Computed values

r²SCAN+rVV10 run on Tl2PbSiTe4 (space group I-42m, No. 121) finished: crystallographic density Dx = 7.24 g/cm³, energy relative to competing phases = 23 meV/atom, cohesive energy Ec = 3.13 eV atom⁻¹
GGA-PBEsol run on Sc4GeSi3 (space group Pmm2) finished: crystallographic density Dx = 3.91 g/cm³, total DOS at the Fermi energy = 0.51 per eV per atom
r²SCAN run on ZrBe2H (space group P-6m2, No. 187) finished: crystallographic density Dx = 4.47 g/cm³, energy relative to competing phases = 81 meV/atom, cohesive energy Ec = 4.22 eV atom⁻¹, total DOS at the Fermi energy = 0.28 per eV per atom
r²SCAN run on KNa2BeF5 (space group I4/mcm, No. 140) finished: crystallographic density Dx = 2.87 g/cm³, energy relative to competing phases = 26 meV/atom, cohesive energy Ec = 4.43 eV atom⁻¹
r²SCAN+rVV10 run on BaHgBO3 (space group C2/m) finished: crystallographic density Dx = 6.24 g/cm³, energy relative to competing phases = 43 meV/atom, cohesive energy Ec = 5.27 eV atom⁻¹
r²SCAN run on LiGdCoH6 (space group F-43m, No. 216) finished: crystallographic density Dx = 5.08 g/cm³, energy relative to competing phases = -9 meV/atom, cohesive energy Ec = 3.19 eV atom⁻¹, total DOS at the Fermi energy = 0.11 per eV per atom
r²SCAN run on Mg3NiAl3Si2 (space group P-62m, No. 189) finished: crystallographic density Dx = 3.02 g/cm³, energy relative to competing phases = 51 meV/atom, cohesive energy Ec = 3.56 eV atom⁻¹, total DOS at the Fermi energy = 0.18 per eV per atom
r²SCAN+rVV10 run on ZnGeI2F2 (space group C2) finished: crystallographic density Dx = 4.23 g/cm³, energy relative to competing phases = 107 meV/atom, cohesive energy Ec = 3.10 eV atom⁻¹